Simulation summary

formula & space group & system & theory & remark & result \\
\hline
Mg$_{2}$RhIn$_{3}$ & Pmma, No. 51 & neutral H interstitial (H$_{i}$), 24-atom cell & r2SCAN+D3(BJ)-ATM & - & electronic DOS in a window of about ±0.4 eV centered on the Fermi energy 0.279 states/eV per atom \\
Al$_{2}$CS (110) surface & I$\bar{4}$2d, No. 122 & 10.6 Å film & rMS-RPBEl & doubtful: it includes the strain energy of another functional's geometry & surface energy per unit area 1.44 J/m² \\
lead squarate (PbC$_{4}$O$_{4}$) & I4$_{1}$/amd, No. 141 & neutral C vacancy (V$_{C}$) (3-fold site), 36-atom cell & PBEsol+SOC & - & net spin magnetic moment per cell 2 μ_B; maximum spin magnetic moment on a single atom 0.756 μ_B; largest absolute orbital contribution to an atom's magnetic moment 0.002 μ_B \\
Ta$_{4}$Ga$_{2}$C (100) surface & Pbam, No. 55 & 7.2 Å film & r2SCAN & - & mean nearest-neighbour (NN) spacing 2.275 Å; film thickness t from the outermost nuclear positions 5.547 Å; shortest interatomic distance 2.081 Å \\